Calculations on I replacing C (I_C) in 3C-carborundum (F-43m, #216) (net charge +1 per defect, number density 1 x 10^20/cm^3, scattering by free charge carriers excluded) with PBEsol (partly with r2SCAN force constants) + T-matrix and Boltzmann transport (remark: the same calculation in r2SCAN missed its lab check on dopants that give free carriers; from a small supercell, whose images affect the defect strongly) yield an average phonon-defect relaxation rate 1/τ at 2 THz, mass mismatch only of 1.8 ns⁻¹, an average phonon-defect relaxation rate 1/τ at 3 THz, mass mismatch only of 16 ns⁻¹, an average phonon-defect relaxation rate 1/τ at 4 THz, mass mismatch only of 170 ns⁻¹, an average phonon-defect relaxation rate 1/τ at 6 THz, mass mismatch only of 190 ns⁻¹, an average phonon-defect relaxation rate 1/τ at 8 THz, mass mismatch only of 74 ns⁻¹ and an average phonon-defect relaxation rate 1/τ at 12 THz, mass mismatch only of 88 ns⁻¹.

Calculations on Pb replacing In (Pb_In) in bixbyite diindium trioxide (C2 site of the In sublattice, net charge +1, 1x10^20 defects per cm^3, ignoring scattering by free electrons and holes) with HSE06 (partly with r2SCAN force constants) + T-matrix and Boltzmann transport (remark: the same calculation in r2SCAN missed its lab check on dopants that give free carriers) yield an average phonon-defect relaxation rate 1/τ at 0.5 THz, mass mismatch only of 0.0098 ns⁻¹, an average phonon-defect relaxation rate 1/τ at 1 THz, mass mismatch only of 0.17 ns⁻¹, an average phonon-defect relaxation rate 1/τ at 1.5 THz, mass mismatch only of 1.1 ns⁻¹, an average phonon-defect relaxation rate 1/τ at 2 THz, mass mismatch only of 5.6 ns⁻¹, an average phonon-defect relaxation rate 1/τ at 3 THz, mass mismatch only of 34 ns⁻¹ and an average phonon-defect relaxation rate 1/τ at 4 THz, mass mismatch only of 31 ns⁻¹.